Computed values

Formula	Symmetry	System	Method	Remark	*CH3 adsorption energy ΔE from RPBE [eV]
B2 nickel monoaluminide	-	(100) face, slab: large	RPBE	-	0.35
AlZnCu4	No. 38	slab: large	RPBE	+1.18 eV on another face	0.85